First-principles data

Crystal & Symmetry & Case & Functional & Remark & Result & measured \\
\hline
aqueous [Ni(C5H7O2)(H2O)4]⁺ & - & octahedral, triplet, ligand bound by 2 carbonyl O; ligand, in any protonation state: acetylacetonate & ωB97M-V/SMD//B3LYP-D4 with no outer waters & - & HOMO energy -8.729 eV; LUMO energy (may be a diffuse state) 0.528 eV; continuum solvation energy -272.2 kJ/mol; dipole moment (about the center of mass) 4.00 D & - \\
the reaction AlH2F* → AlH2* + F* on Ru(0001) & - & - & harmonic transition-state theory on rev-vdW-DF2 & this method missed its lab check on barriers & log10 of the forward rate constant in s⁻¹ (200 °C) -7.4; log10 of the forward rate constant in s⁻¹ (300 °C) -3.9; log10 of the forward rate constant in s⁻¹ (400 °C) -1.4; log10 of the backward rate constant in s⁻¹ (300 °C, per site at unit coverages) 11.8; log10 of the reaction probability per collision from the gas (300 °C) 0.0 & - \\
bare Mo(110) & - & Si atom (bonded to C and 3 Cl) of intact adsorbed Si(nPr)Cl3, coverage 0.89 per nm² & r²SCAN ΔSCF on r²SCAN+rVV10 geometries & not checked against measurements; at best metastable, as a reacted form is lower & core-level Si 2p3/2 binding-energy shift (relative to Si bonded to C and 3 Cl in gaseous Si(nPr)Cl3, after adding the adsorbate-free surface's work function) -1.34 eV; initial-state part of the Si 2p3/2 shift (relative to Si bonded to C and 3 Cl in gaseous Si(nPr)Cl3, after adding the adsorbate-free surface's work function) 1.25 eV; final-state (screening) part of the Si 2p3/2 shift (relative to Si bonded to C and 3 Cl in gaseous Si(nPr)Cl3, after adding the adsorbate-free surface's work function) -2.59 eV & - \\
gas-phase dissociative electron attachment e⁻ + EtNH2 → NHEt⁻ + H & - & parent molecule: ethylamine & ωB97M-V//ωB97X-D3(BJ) & not checked against measurements & thermochemical threshold energy at 0 K 3.66 eV & - \\
a free-standing (0001) film of 6 cation layers cut from wurtzite (P63mc) ZnO & - & bare, faces named by its polarization as cut & LDA on r²SCAN+rVV10 geometries & not checked against measurements; the film left that phase as it relaxed, and what it became depends on the search & excess energy per surface area (mean of both faces, relative to the crystal) 1.468 J/m²; energy relative to the bulk wurtzite (P63mc) phase 276.1 meV per cation; vacuum level at the polarization's positive face minus that at its negative face 0.00 eV & - \\
CH$_3$C(CH)C(CH$_2$)CH$_3$ on CsCl-structured RuSi(110), mixed Ru/Si termination & - & - & rev-vdW-DF2 & - & shortest bond from adsorbate C to surface Si 1.89 Å; shortest bond from adsorbate C to surface Ru 2.25 Å; longest C-C bond length within the adsorbate 1.52 Å & - \\
4H-SiC & P6$_3$mc & substitutional hafnium on the carbon site, on the 2b site with 4 Si neighbours at a mean 1.88 Å & r²SCAN & - & distance from the Hf atom to its nearest neighbour, Si (charge 0) 2.31 Å; displacement of the Hf atom from the lattice site (charge 0) 1.06 Å; distance from the Hf atom to its nearest neighbour, C (charge -1) 2.33 Å; displacement of the Hf atom from the lattice site (charge -1) 1.34 Å & - \\
ZB GaAs & - & substitutional silicon on the arsenic site & HSE06 & spin-orbit coupling matters here, and is left out; may be too deep; not checked against measurements & transition level above valence band (0/-1) 0.18 eV; transition level below conduction band (0/-1) 1.17 eV & GaAs (F-43m): defect level above the valence band 0.035 eV (for Si, acceptor, As site), defect level above the valence band 0.035 eV (for Si, acceptor) \\
amorphous HfO$_2$ with a surface OH density of 6.7 nm⁻² & - & surface Hf atom (bonded to 6 O, and to O of the adsorbate; 2.3 Å below the adsorbate-free surface's top heavy atom; one of 2 alike) beside intact adsorbed butanal, coverage 0.84 per nm² & r²SCAN ΔSCF on r²SCAN+rVV10 geometries & its lab check passed, but had no case like this; one small patch, and a learned potential made the glass; its calibration, in a metal, may not carry over; a bond of the surface opens; less sure for a transition metal in a compound & core-level Hf 4f7/2 binding energy (from the vacuum level of the adsorbate-free surface, calibrated to one measured line) 21.00 eV & - \\
low-density non-crystalline InGaZnO$_4$ (mass density 5.53 g/cm³) & - & Ga atom (bonded to 4 O at 1.83 to 1.89 Å), defect-free, quenched sample 2 & r²SCAN with semicore states & such values missed their lab check; a learned potential made the glass & quadrupole coupling C_Q of ⁷¹Ga -17.4 MHz & - \\
RuO$_4$ adsorbed on the clean m-ZrO$_2$($\bar{1}$11) surface & - & coverage 0.75 per nm², intact & RPA@PBEsol//r²SCAN+rVV10 & not checked against measurements & adsorption energy (negative if bound) -1.02 eV & - \\
amorphous ternary oxide containing indium and gallium in a mole ratio of 1 to 1 & - & O atom (bonded to 1 In and 2 Ga at 1.83 to 2.23 Å), defect-free, quenched sample 2 & HSE06 on r²SCAN geometries & such values missed their lab check; a learned potential made the glass & quadrupole coupling C_Q of ¹⁷O 6.74 MHz & - \\